Computed values

| crystal | case | functional | remark | result |
|---|---|---|---|---|
| hydroxylated α-cristobalite SiO2(101) (single silanols, 4.9 OH/nm²) | surface O atom (bonded to Si, and to Zr of the adsorbate; 0.1 Å above the adsorbate-free surface's top heavy atom) beside reacted Zr(NEt2)4 (turned into C16H42N4Zr (with H2 from the slab, on O)), coverage 0.61 × 10¹⁴ cm⁻² | HSE06 ΔSCF on r²SCAN+rVV10 geometries | its lab check passed, but had no case like this; other products may be lower | core-level O 1s binding energy (from the vacuum level of the adsorbate-free surface, calibrated to one measured line) 536.23 eV; core-level O 1s binding-energy shift (relative to the substrate's own line) -1.72 eV |
| amorphous InGaZnO4 with 6.9 OH per nm² | surface O atom (bonded to Ga and In, and to Al of the adsorbate; 1.2 Å below the adsorbate-free surface's top heavy atom) beside the adsorbed product of the step O-AlMe2* + H2O → O-AlMe(OH)* + CH4 (earlier: AlMe3 monomer binds at O-H and loses Me as CH4), coverage 0.86 per nm² | HSE06 ΔSCF on r²SCAN+rVV10 geometries | its lab check passed, but had no case like this; one small patch, and a learned potential made the glass; the surface is metastable, as it has a lower form; the product may have lower forms | core-level O 1s binding energy (from the vacuum level of the adsorbate-free surface, calibrated to one measured line) 535.39 eV; core-level O 1s binding-energy shift (relative to the substrate's own line) 0.85 eV |
| hydroxylated monoclinic HfO2(-111), with 2.3 terminal OH and 2.3 bridging OH per nm² | surface O atom (bonded to 3 Hf, and to Cl of the adsorbate; 1.1 Å below the adsorbate-free surface's top heavy atom) beside intact adsorbed ClF3, coverage 0.76 per nm² | PBEsol ΔSCF on r²SCAN+rVV10 geometries | its lab check passed, but had no case like this; partly dissociated, with a bond stretched by over 18%; at best metastable, as a reacted form is lower | core-level O 1s binding energy (from the vacuum level of the adsorbate-free surface, calibrated to one measured line) 536.27 eV; core-level O 1s binding-energy shift (relative to the substrate's own line) 0.92 eV |
| bare α-Al2O3(0001) | O atom (bonded to H and C, and to Al of the surface) of intact adsorbed iPrOH, coverage 0.73 per nm² | r²SCAN ΔSCF on r²SCAN+rVV10 geometries | - | core-level O 1s binding energy (from the vacuum level of the adsorbate-free surface, calibrated to one measured line) 539.79 eV; core-level O 1s binding-energy shift (relative to the substrate's own line) 4.45 eV; initial-state part of the O 1s shift (relative to the substrate's own line) 3.44 eV; final-state (screening) part of the O 1s shift (relative to the substrate's own line) 1.01 eV |
| 0.5 ML O(3-fold hollow)/Mo(110)-(2×1) | O atom (in O4Ru; bonded to Ru) of reacted RuO4 (split into O3Ru (on Mo) and O (on Mo)), coverage 0.89 × 10¹⁴ cm⁻² | RPBE ΔSCF on r²SCAN+rVV10 geometries | its lab check passed, but had no case like this; other products may be lower | core-level O 1s binding energy (from the Fermi level, calibrated to one measured line) 529.51 eV |
| Ir(111), with a quarter layer of O in fcc hollows (2×2) | surface O atom (bonded to 3 Ir, and to Sn of the adsorbate; level with the adsorbate-free surface's top heavy atom) beside intact adsorbed Sn(NMe2)4, coverage 0.98 per nm² | RPBE ΔSCF on r²SCAN+rVV10 geometries | its lab check passed, but had no case like this; partly dissociated, with a bond stretched by over 18% | core-level O 1s binding energy (from the Fermi level, calibrated to one measured line) 530.50 eV |
| bare Ru(0001) surface | O atom (bonded to C and Si, and to Ru of the surface) of intact adsorbed SiMe3(OEt), coverage 0.99 × 10¹⁴ cm⁻² | PBEsol ΔSCF on r²SCAN+rVV10 geometries | its lab check passed, but had no case like this; at best metastable, as a reacted form is lower | core-level O 1s binding energy (from the Fermi level, calibrated to one measured line) 532.39 eV |
| OH-terminated anatase TiO2(001) (4.7 terminal OH nm⁻²) | surface O atom (bonded to H and Ti, and to In of the adsorbate; donating an H bond to O; level with the adsorbate-free surface's top heavy atom) beside the adsorbed product of the step O-H* + InMe3 → O-InMe2* + CH4, coverage 0.78 × 10¹⁴ cm⁻² | PBEsol ΔSCF on r²SCAN+rVV10 geometries | its lab check passed, but had no case like this; the real surface's full reconstruction is left out; the product may have lower forms | core-level O 1s binding energy (from the vacuum level of the adsorbate-free surface, calibrated to one measured line) 536.62 eV; core-level O 1s binding-energy shift (relative to the substrate's own line) 0.94 eV |